DFT results

When BaPtS3 in P63/mmc is calculated with r2SCAN meta-GGA (remark: has imaginary modes; without LO-TO splitting), the highest phonon wavenumber at q = 0 (without LO–TO splitting) is 366 cm⁻¹.

We ran r2SCAN+U on NiTa2O6 in P321 and found that its mean force-constant self-term for Ni is 205 N/m, its mean force-constant self-term for Ta is 482 N/m and its mean force-constant self-term for O is 236 N/m.

When BaGd2ZnO5 in Pnma (T/K = 300) is calculated with r2SCAN meta-GGA, the phonon frequency below which 50% of the heat is carried for a grain size of 100 nm is 56 cm⁻¹ and the phonon frequency below which 90% of the heat is carried for a grain size of 100 nm is 235 cm⁻¹.

We ran r2SCAN+rVV10 on Cs3LaY2S6 in C2/m (T/K = 600) and found that its phonon frequency below which 50% of the heat is carried for a grain size of 100 nm is 46 cm⁻¹ and its phonon frequency below which 90% of the heat is carried for a grain size of 100 nm is 133 cm⁻¹.

When BaB2Se6 in Cmce (at 300 K) is calculated with r2SCAN meta-GGA, the median group velocity vg of the heat carriers in the most thermally resistive direction is 0.87 km s⁻¹ and the median lifetime of phonons carrying heat along the worst-conducting direction is 3.8 ps.

We ran r2SCAN meta-GGA on SrRuOsO6 in P312 (at 600 K) and found that its κL along a is 3.2 W/(m·K), its phonon thermal conductivity along b is 3.2 W/(m·K) and its κL,c is 1.6 W/(m·K).

When Ba4SbAsO in I4mm (T/K = 300) is calculated with r2SCAN+rVV10, the lattice thermal conductivity (kL) is 0.85 W/(m·K), the κL (isotopically pure) is 0.85 W/(m·K), the κ_lat (grain size 100 nm) is 0.66 W/(m·K), the thermal diffusivity due to phonons is 0.73 mm²/s, the CV/V is 1.16 MJ/(m³ K) and the heat-capacity-weighted relative anharmonic linewidth (% of phonon frequency) is 5.6.

When defect chalcopyrite ZnAl2Te4 (T/K = 300) is calculated with r2SCAN+rVV10, the phonon frequency below which 50% of the heat is carried for a grain size of 100 nm is 45 cm⁻¹ and the phonon frequency below which 90% of the heat is carried for a grain size of 100 nm is 85 cm⁻¹.

We ran r2SCAN meta-GGA on Sc4ZnAl3 in R-3m and found that its phonon energy at which the cumulative resistivity at 77 K reaches 50% of its total is 15 meV.

When electrons in GeP7 in P21/c is calculated with r2SCAN+SOC (remark: The undoped crystal's own electrons and holes change the coefficient by 10 μV/K or more up to 10¹⁹ per cm³ at 900 K, and the second set's often at heavier doping and lower temperature too. Those values hang on the gap, and on giving electrons and holes the same relaxation time. r2SCAN usually makes a gap too narrow. HSE06 gives these bands a gap of 1.12 eV), the Seebeck coefficient at 300 K and a carrier concentration of 1e+18 cm⁻³ is -563 uV/K, the Seebeck coefficient at 300 K and a carrier concentration of 1e+19 cm⁻³ is -366 uV/K, the Seebeck coefficient at 300 K and a carrier concentration of 1e+20 cm⁻³ is -178 uV/K and the Seebeck coefficient at 300 K and a carrier concentration of 1e+21 cm⁻³ is -58 uV/K.

We ran r2SCAN+rVV10 on Ba2YAlTe5 in Cmc21 and found that its E_form is -1.60 eV per atom.

When n-type carriers in Bi2GeSe4 in R3m is calculated with r2SCAN+SOC (remark: The undoped crystal's own electrons and holes change the coefficient by 10 μV/K or more up to 10¹⁹ per cm³ at 300 K, up to 10²⁰ at 600 K and up to 10²⁰ at 900 K, and the second set's often at heavier doping and lower temperature too. Those values, of which some even have their sign reversed, hang on the overlap, and on giving electrons and holes the same relaxation time. r2SCAN can close a real gap. HSE06 gives these bands a gap of 0.03 eV), the peak τ-scaled power factor σS²/τ at 900 K under the constraint abs(S) ≥ 100 μV K⁻¹ is 36 ×10¹⁰ W/(m K² s).

We ran r2SCAN meta-GGA on Sr2SnO2Se2 in C2/m and found that its one-dimensional r.m.s. amplitude of vibration of strontium atoms at 0 K is 0.042 angstrom, its one-dimensional r.m.s. amplitude of vibration of tin atoms at 0 K is 0.037 angstrom, its one-dimensional r.m.s. amplitude of vibration of oxygen atoms at 0 K is 0.058 angstrom and its one-dimensional r.m.s. amplitude of vibration of selenium atoms at 0 K is 0.045 angstrom.

When p-type transport in In2AsP in P-4m2 is calculated with r2SCAN+SOC (remark: The undoped crystal's own electrons and holes change the coefficient by 10 μV/K or more up to 10¹⁸ per cm³ at 600 K and up to 10¹⁹ at 900 K, and the second set's often at heavier doping and lower temperature too. Those values hang on the gap, and on giving electrons and holes the same relaxation time. r2SCAN usually makes a gap too narrow. HSE06 gives these bands a gap of 0.81 eV), the max. power factor/τ (T = 300 K) is 9.8 ×10¹⁰ W/(m K² s), the max. power factor/τ (T = 600 K) is 34 ×10¹⁰ W/(m K² s) and the max. power factor/τ (T = 900 K) is 66 ×10¹⁰ W/(m K² s).

We ran r2SCAN+SOC on CuIrSiS4 in Imma (remark: The undoped crystal's own electrons and holes change the coefficient by 10 μV/K or more up to 10¹⁸ per cm³ at 900 K, and the second set's often at heavier doping and lower temperature too. Those values hang on the gap, and on giving electrons and holes the same relaxation time. r2SCAN usually makes a gap too narrow. HSE06 gives these bands a gap of 2.05 eV) and found that its intrinsic a-axis conductivity per unit relaxation time (σa/τ) at T = 900 K is 0.0022 ×10¹⁸ per Ω m s, its σb/τ (undoped, 900 K) is 0.0026 ×10¹⁸ per Ω m s and its σcc/τ at zero doping and T = 900 K is 0.0024 ×10¹⁸ per Ω m s.

We ran r2SCAN+SOC on InGaAlSb3 in Imm2 (remark: The undoped crystal's own electrons and holes change the coefficient by 10 μV/K or more up to 10¹⁸ per cm³ at 600 K and up to 10¹⁹ at 900 K, and the second set's often at heavier doping and lower temperature too. Those values, of which some even have their sign reversed, hang on the gap, and on giving electrons and holes the same relaxation time. r2SCAN usually makes a gap too narrow. HSE06 gives these bands a gap of 0.72 eV) and found that its relaxation-time-normalized electrical conductivity of the undoped crystal at 300 K is 0.00011 ×10¹⁸ per Ω m s, its relaxation-time-normalized electrical conductivity of the undoped crystal at 600 K is 0.026 ×10¹⁸ per Ω m s and its relaxation-time-normalized electrical conductivity of the undoped crystal at 900 K is 0.25 ×10¹⁸ per Ω m s.

We ran r2SCAN+SOC on p-type transport in Ge3Te2Se in P-3m1 (remark: The undoped crystal's own electrons and holes change the coefficient by 10 μV/K or more up to 10¹⁸ per cm³ at 300 K, up to 10¹⁹ at 600 K and up to 10²⁰ at 900 K, and the second set's often at heavier doping and lower temperature too. Those values hang on the gap, and on giving electrons and holes the same relaxation time. r2SCAN usually makes a gap too narrow. HSE06 gives these bands a gap of 0.29 eV) and found that its peak τ-scaled power factor σS²/τ at 300 K under the constraint abs(S) ≥ 100 μV K⁻¹ is 4.5 ×10¹⁰ W/(m K² s).

When Eu2GeOsO8 in C2 (T/K = 600) is calculated with r2SCAN meta-GGA, the lattice thermal conductivity (kL) is 2.0 W/(m·K), the κL (isotopically pure) is 2.0 W/(m·K), the κ_lat (grain size 100 nm) is 1.7 W/(m·K), the thermal diffusivity due to phonons is 0.66 mm²/s, the CV/V is 3.02 MJ/(m³ K) and the heat-capacity-weighted relative anharmonic linewidth (% of phonon frequency) is 4.2.

When PdIrF6 in R-3 is calculated with r2SCAN meta-GGA, the Pd-projected mean phonon frequency is 156 cm⁻¹, the Ir-projected mean phonon frequency is 192 cm⁻¹ and the F-projected mean phonon frequency is 319 cm⁻¹.

We ran r2SCAN+U on CoCO3 in Pnma (T/K = 600) and found that its κL along a in a single 100 nm grain is 2.7 W/(m·K), its grain-interior phonon thermal conductivity parallel to b at 100 nm grain size is 3.3 W/(m·K) and its c-axis lattice thermal conductivity of a single 100 nm grain is 2.7 W/(m·K).

We ran r2SCAN+SOC on electrons in β-ZrSi in Cmcm (remark: The undoped crystal's own electrons and holes change the coefficient by 10 μV/K or more up to 10²¹ per cm³ at 300 K, up to 10²¹ at 600 K and up to 10²¹ at 900 K, and the second set's often at heavier doping and lower temperature too. Those values hang on the overlap, and on giving electrons and holes the same relaxation time. HSE06 gives these bands no gap) and found that its max. power factor/τ (T = 300 K) is 3.7 ×10¹⁰ W/(m K² s), its max. power factor/τ (T = 600 K) is 14 ×10¹⁰ W/(m K² s) and its max. power factor/τ (T = 900 K) is 30 ×10¹⁰ W/(m K² s).

We ran HSE06+SOC on p-type transport in SrSnSeS in Pmm2 and found that its peak τ-scaled power factor σS²/τ at 300 K under the constraint abs(S) ≥ 100 μV K⁻¹ is 3.4 ×10¹⁰ W/(m K² s), its peak τ-scaled power factor σS²/τ at 600 K under the constraint abs(S) ≥ 100 μV K⁻¹ is 16 ×10¹⁰ W/(m K² s) and its peak τ-scaled power factor σS²/τ at 900 K under the constraint abs(S) ≥ 100 μV K⁻¹ is 54 ×10¹⁰ W/(m K² s).

We ran r2SCAN and r2SCAN+rVV10 on Sr4BiPO in I4mm and found that its maximum Pockels coefficient r_max is 2.02 pm/V, its max. electro-optic FOM (n³r) is 40.2 pm/V and its max. EO figure of merit n³r/εr (εr parallel to the field) is 2.94 pm/V.

We ran r2SCAN meta-GGA on BaInO3 in Pm-3m (remark: has imaginary modes) and found that its maximum imaginary frequency in the phonon spectrum (given as negative) is -28 cm⁻¹.